Simulation summary

Calculations on a Zn atom (bonded to 5 O; 3.78 Å from the defect) at interstitial H (charge -1; as H on metal; nearest metals In at 1.8 Å, In at 2.0 Å, Ga at 3.0 Å, Ga at 3.0 Å and In at 3.1 Å) in amorphous InGaZnO4 with r²SCAN (remark: not checked against measurements; a learned potential made the glass; usually not the lowest form at this charge; includes a lasting rearrangement of the glass; without the cell's charged background, about 0.2 eV higher per unit of positive charge; with the core hole its sign may differ) yield an initial-state chemical shift of the Zn 1s binding energy from its mean in the defect-free film of 0.23 eV and an initial-state ΔBE(Zn 1s) vs. the same atom without the defect of 0.26 eV.